{"formula": "Li2Sr3Nb4O13 (lithium strontium niobium oxide)", "sg": "I4/mmm, no. 139", "xc": "r2SCAN", "formation energy [eV/atom]": -3.01}
{"formula": "CaHf2Ir3 intermetallic", "sg": "P4/mmm, no. 123", "xc": "r2SCAN", "volume [Å³/atom]": 18.4}
{"formula": "Ga2BiP (gallium bismuth phosphide)", "sg": "I-42d, no. 122", "xc": "r2SCAN", "bulk modulus [GPa]": 61}
{"formula": "Cu2ZnSiSe2S2", "sg": "C2, no. 5", "xc": "Boltzmann equation in r2SCAN", "share of the lattice thermal conductivity that is tunnelling between modes at 300 K by the Boltzmann equation in r2SCAN [%]": 1.71, "ratio of the best direction's lattice thermal conductivity to the worst's at 300 K by the Boltzmann equation in r2SCAN": 1.06, "lattice thermal conductivity in its worst direction at 300 K by the Boltzmann equation in r2SCAN [W/(m K)]": 5.52, "mean width of the phonons, as a share of their frequency, at 300 K by the Boltzmann equation in r2SCAN [%]": 2.42, "mean lattice thermal conductivity at 300 K by the Boltzmann equation in r2SCAN [W/(m K)]": 5.68}
{"formula": "SrCu3O4 (strontium copper oxide)", "sg": "Pm-3n, no. 223", "xc": "r2SCAN+U", "largest atomic moment [μB]": 0.58, "magnetisation [T]": 0.00, "lead of parallel spins over the best other order [meV per magnetic atom]": -69}
{"formula": "AlSiTe", "sg": "P-3m1, no. 164", "xc": "r2SCAN", "volume [Å³/atom]": 28.0}
{"formula": "HgGaON", "sg": "Pca21", "xc": "HSE06", "formation energy [eV/atom]": -0.41}
{"formula": "MnPd4Au4 intermetallic", "sg": "I4/mmm, no. 139", "xc": "phonons alone in PBEsol, with the spins held in order, at 300 K", "phonon-limited mean free path of electrons at 300 K [nm]": 48.8, "phonon-limited resistivity at 300 K [μΩ cm]": 2.60}
{"formula": "AuZn3 intermetallic", "sg": "Pm-3n, no. 223", "xc": "r2SCAN", "bulk modulus [GPa]": 117}
{"formula": "Rb2Au3Sb4 (rubidium gold antimonide)", "sg": "Fmmm, no. 69", "xc": "r2SCAN", "bulk modulus [GPa]": 12}
{"formula": "Ba3AlSb3 (barium aluminum antimonide)", "sg": "Cmce, no. 64", "xc": "HSE06", "theoretical least direct gap [eV]": 0.98, "theoretical band gap with spin-orbit coupling [eV]": 0.80}
{"formula": "K2Ni3F8 (potassium nickel fluoride)", "sg": "R-3m, no. 166", "xc": "r2SCAN+U", "density [g/cm³]": 3.48, "energy above competing phases [meV/atom]": 71}